DFT results

Within r²SCAN+rVV10, C14H10Br2N2 [P2_1/c, No. 14] is found to have a Br 4p orbital occupancy per atom of 5.0 and a VBM-referenced center of mass of the occupied Br 4p partial DOS of -2.61 eV.